Li2CaGeBr6 [C2/c] / r²SCAN+rVV10 / shortest Li–Br distance 2.49 angstrom / shortest Ge–Br distance 2.60 angstrom / shortest Ca–Br distance 2.85 angstrom
Zr2NiGa3 [Cm] / DFT-r2SCAN / interband part of Im ε(ω) at a photon energy of 0.5 eV 57 / interband part of Im ε(ω) at a photon energy of 0.75 eV 39 / interband part of Im ε(ω) at a photon energy of 1 eV 31 / interband part of Im ε(ω) at a photon energy of 1.25 eV 22 / interband part of Im ε(ω) at a photon energy of 1.5 eV 21 / interband part of Im ε(ω) at a photon energy of 2 eV 17